r2SCAN on r2SCAN+rVV10 geometries predicts that an O atom (in a molecule with no bond to the surface; bonded to C and Hf) of intact adsorbed Hf(MeCp)2Me(OMe) on CH<sub>3</sub>-functionalized a-SiO<sub>2</sub> with 4.1 Si-CH<sub>3</sub> sites per nm² (surface coverage 0.69 nm⁻²) (remark: one small patch, and a learned potential made the glass) has a Bader charge of O (ground state) of -1.20 e, a Bader charge of O (with the core hole, counting its charge) of -0.70 e and an adsorbate's gain of Bader electrons with the core hole (which overstates the charge transfer) of 0.04.